Simulation summary

Within transition-state theory on r2SCAN+rVV10 (no better than guessing on published processes), the initial uptake of TiBr4 after the inhibitor (dimethylamino)trimethylsilane (100 Pa; a layer with a one-molecule gap in each cell wherever it stays, which leaves SiOCH with none) on bare Cu(111) vs. methylated amorphous SiO2 standing in for SiOCH, σ(Si-CH3) = 2.8 nm⁻², σ(OH) = 1.4 nm⁻² (precursor at 10 Pa) (remark: this method missed its lab check on sticking probabilities; first steps on ideal surfaces, not a film's selectivity; one patch of a glass that a learned potential made; the slab may have a lower form; this approach missed its lab check on selectivity; uptake on Cu(111) is rough) is found to have a log10 of the uptake rate on Cu(111) over that on SiOCH (250 °C) of 4.0.